Compound	System	Theory	Remark	Result
amorphous 2:1:3 indium-gallium-zinc oxide	Zn atom (bonded to 4 O; 3.07 Å from the defect) at an O vacancy holding one H (charge +1; as H on metal; the missing O was bonded to 1 In, 1 Ga and 1 Zn; nearest metals Zn at 1.9 Å, In at 2.2 Å, In at 3.0 Å, Zn at 3.1 Å and Zn at 3.1 Å)	r2SCAN meta-GGA	such values missed their lab check; a learned potential made the glass; includes a lasting rearrangement of the glass; the sign means little, as η is near 1	⁶⁷Zn quadrupolar coupling constant C_Q -19.3 MHz; ηQ 1
amorphous Ga-Zn-O with Ga:Zn = 1:5	Zn atom (bonded to 4 O; 2.50 Å from the defect) at an O vacancy holding two H (charge +2; as one H on metal and a hydroxyl; the missing O was bonded to 1 Ga and 3 Zn; nearest metals Ga at 1.7 Å, Zn at 2.1 Å, Zn at 2.1 Å, Zn at 2.3 Å and Zn at 3.4 Å)	HSE06 on r2SCAN geometries	such values missed their lab check; a learned potential made the glass	⁶⁷Zn quadrupolar coupling constant C_Q 27.7 MHz